First-principles data

LiBaBi (P63/mmc) was studied in mBEEF, where its CBM effective mass equals 0.36 m₀. Within TASK, a sheet of NiO2 (R-3m) (4 layers) is found to have a CBM effective mass of 0.96 m₀. Within SG4, Cu2HPS4 (P1, No. 1) is found to have a CBM effective mass of 0.49 m₀. BSe (Fmm2, No. 42) was studied in v2-sregTM (remark: doubtful), where its CBM effective mass equals 0.38 m₀. Ca4H3F5 (Pm, No. 6) was studied in DFT (r2SCAN), where its CBM effective mass equals 1.39 m₀. A sheet of InGaSTe (R3m, No. 160) (1L nanosheet) was studied in r2SCAN+D3(BJ)-ATM+SOC, where its CBM effective mass equals 0.21 m₀. Within hybrid DFT (HSE06), NaLiO2 (P63/mmc, No. 194) is found to have a CBM effective mass of 0.56 m₀. Within DFT (PBEsol), Ce2SO3 (Pn-3m) (remark: doubtful) is found to have a CBM effective mass of 2.37 m₀. Na3LiS4 (C222, No. 21) was studied in BLYP, where its CBM effective mass equals 0.66 m₀. Within DFT (PBEsol), Li4BaBi2 (R-3m, No. 166) is found to have a CBM effective mass of 0.35 m₀. Within PBEsol+D3(BJ), As2Se3 (P-3m1, No. 164) is found to have a CBM effective mass of 0.13 m₀. When As2Se3 (phase not stated) is measured, the electron mass is 0.36 m_e. Within mTASK, SrTe3 (P-421m, No. 113) is found to have a CBM effective mass of 0.60 m₀. Within DFT (PBEsol), Hg6TeS5 (P1, No. 1) is found to have a CBM effective mass of 0.72 m₀. A sheet of SbSeCl (C2/m, No. 12) (number of layers: 2) was studied in r2SCAN+D3(BJ)-ATM (remark: doubtful), where its CBM effective mass equals 0.28 m₀. HfTiO4 (P2/c, No. 13) was studied in DFT (r2SCAN) (remark: doubtful: the cells may differ in a second way, such as a distortion that only some of them made, so their differences needn't come from the stated change), where its CBM effective mass equals 4.58 m₀. Ba4CaF10 (I4/m) was studied in r2SCAN+SOC, where its CBM effective mass equals 0.53 m₀. Within r2SCAN-L, Lu2SiGeO7 (Cm, No. 8) is found to have a CBM effective mass of 0.45 m₀. Within DFT (PBEsol), CsKZnSn (Ama2, No. 40) is found to have a CBM effective mass of 0.67 m₀. Within DFT (LDA), TlCdAsBr6 (P312, No. 149) is found to have a CBM effective mass of 1.26 m₀. TlInF3 (I4/mmm, No. 139) was studied in DFT (r2SCAN), where its CBM effective mass equals 0.92 m₀. Within r2SCAN+D3(BJ), alpha-GaTe is found to have a CBM effective mass of 0.24 m₀. Within DFT (PBEsol), KNa2YCl6 (R3, No. 146) (remark: doubtful) is found to have a CBM effective mass of 4.88 m₀. ZrAuGa (F-43m, No. 216) was studied in DFT (PBEsol), where its CBM effective mass equals 0.37 m₀. Within LAK, cubic CsCdCl3 (Pm-3m) is found to have a CBM effective mass of 0.29 m₀. Within HSE03, ZrSnPtS6 (Cm, No. 8) is found to have a CBM effective mass of 0.96 m₀. OsHCl6 (C2/m) was studied in r2SCAN+D3(BJ) (remark: doubtful), where its CBM effective mass equals 1.52 m₀. A sheet of ZrSe2 (P63mc, No. 186) (number of layers: 4) was studied in r2SCAN+rVV10, where its CBM effective mass equals 0.40 m₀. GaAl7Sb4As4 (Pmm2) was studied in DFT (r2SCAN), where its CBM effective mass equals 0.15 m₀. Within DFT (PBEsol), LaMnSbO6 (P312, No. 149) is found to have a CBM effective mass of 1.12 m₀. Within DFT (PBEsol), Cs2NbSeCl5 (I4mm, No. 107) is found to have a CBM effective mass of 1.96 m₀. Y2Zr2O7 (C2/m, No. 12) was studied in DFT (r2SCAN), where its CBM effective mass equals 0.51 m₀. Within DFT (PBEsol), MgZn3W4N8 (C2/m, No. 12) (remark: doubtful) is found to have a CBM effective mass of 0.50 m₀.